Simulation summary

N on O's site near the interface of amorphous SiO2 on amorphous InGaZnO4 (model 2), 3.5 Å into the amorphous InGaZnO4 from interface 1 by TASK (remark: one site in one model; one charge is only metastable; the defect moves or rebonds away from this site; includes a wider rearrangement of the stack; an unsure charge correction; the same calculation in HSE06 missed its lab check) -> E(+6/+5) − EV, with EV of amorphous InGaZnO4 -2.99 eV
O-deficient site (V_O) with added N close to the a-Al2O3/a-InGaZnO4 interface, 1.6 Å into the amorphous InGaZnO4 from interface 2 by HISS (remark: one site in one model; the glass itself may hold the carrier; includes a wider rearrangement of the stack; an unsure charge correction; the same calculation in HSE06 missed its lab check) -> E(+4/-1) − EV, with EV of amorphous InGaZnO4 2.69 eV